Calculated properties

orthorhombic SnPbI₄ in Pmm2, no. 25
functional: rev-vdW-DF2
mass density: 5.43 g/cm³
ΔE vs. competing phases: 40 meV per atom

Pb2YSbO6 in R3
functional: r²SCAN
mass density: 8.21 g/cm³
ΔE vs. competing phases: 19 meV per atom
cohesion energy: 5.00 eV/atom

KLaHg2Se4 in P-3m1
functional: r2SCAN+rVV10
mass density: 6.10 g/cm³
ΔE vs. competing phases: 61 meV per atom
cohesion energy: 3.29 eV/atom

Rb2ZnGeSe4 in P21
functional: r2SCAN+rVV10
mass density: 4.38 g/cm³
cohesion energy: 3.23 eV/atom

Ta6CuGe in Pm-3
functional: r²SCAN
mass density: 15.07 g/cm³
ΔE vs. competing phases: 183 meV per atom
cohesion energy: 6.95 eV/atom
DOS at the Fermi level: 1.12 per eV per atom

triclinic Ti₂LaO₅F in P1, no. 1
functional: PBEsol
mass density: 4.66 g/cm³

rhombohedral WMn₃O₆ in R3, no. 146
functional: r2SCAN+U
mass density: 6.41 g/cm³
ΔE vs. competing phases: 9 meV per atom

monoclinic Ga₂S₃ in Cm, no. 8
functional: r²SCAN
mass density: 3.50 g/cm³
cohesion energy: 3.67 eV/atom
measured: Ga2S3 (Cc): cohesive energy = 3.92 eV per atom (heats of formation); Ga2S3 (α): density = 3.65 g/cm³

MnAl2 in I4/mmm
functional: r²SCAN
mass density: 4.19 g/cm³
ΔE vs. competing phases: 63 meV per atom
DOS at the Fermi level: 0.35 per eV per atom

NaPb2Sn in P4/mmm
functional: r2SCAN+rVV10
mass density: 8.32 g/cm³
ΔE vs. competing phases: 26 meV per atom
cohesion energy: 2.83 eV/atom
DOS at the Fermi level: 0.52 per eV per atom

AgAu3O6 in P1
functional: r²SCAN
mass density: 10.07 g/cm³
ΔE vs. competing phases: 43 meV per atom
cohesion energy: 3.15 eV/atom

tetragonal SrAgTeF in P4/nmm, no. 129
functional: r2SCAN+rVV10
mass density: 6.38 g/cm³
ΔE vs. competing phases: -25 meV per atom
cohesion energy: 4.30 eV/atom